Computed values

With HSE06, we obtain for RuCoAg2Al6 (P3m1) (-3.6% biaxial strain in the (10-10) plane) a DOS near EF (about ±0.2 eV) of 0.276 states/eV per atom, a strain energy per atom of 32.89 meV per atom and a mean biaxial stress (tension positive) of -9.478 GPa.